Simulation summary

monoclinic zirconium(IV) oxide, Rh at the Zr position (RhZr) by DD-RSH-CAM => nearest-neighbor Rh-O distance (charge state 0) 1.90 Å, Rh off-site displacement, q = 0 0.26 Å, nearest-neighbor Rh-O distance (charge state -1) 1.96 Å, Rh off-site displacement, q = -1 0.31 Å, nearest-neighbor Rh-O distance (charge state -2) 2.01 Å, Rh off-site displacement, q = -2 0.34 Å
reaction AlCpI* → Al(Cp)* + I* on Al-terminated Al3Ta(110) by optB88-vdW//rev-vdW-DF2 (remark: the same calculation in rev-vdW-DF2 missed its lab check) => forward activation barrier from the adsorbed reactant 0.26 eV
amorphous InGaZnO4 of low density (5.53 g/cm³), Ga atom (bonded to 4 O; to 6 O without the defect; 2.09 Å from the defect) at an O vacancy (charge +2; the missing O was bonded to 2 Ga and 1 Zn; nearest metals Ga at 1.8 Å, Zn at 2.0 Å, Ga at 2.1 Å, Ga at 3.3 Å and Ga at 3.7 Å) by r²SCAN (remark: such values missed their lab check; a learned potential made the glass) => ⁷¹Ga quadrupole coupling C_Q (eQV_zz/h) 19.8 MHz, quadrupolar asymmetry 0.80
alpha-aluminum(III) oxide, H interstitial next to a H interstitial (Hᵢ–Hᵢ), charge +1, spin 1/2, about C1 symmetry, nucleus: Al with 6 O at 1.90 to 1.93 Å and 1 H at 1.98 Å, 1.98 Å from the atom with the most spin by DD-PBE0 on HSE06 geometries (remark: this charge is never the stable one) => e²qQ/h of ²⁷Al 0.24 MHz, spin-up minus spin-down electron count in the atom's Voronoi cell -0.002 electrons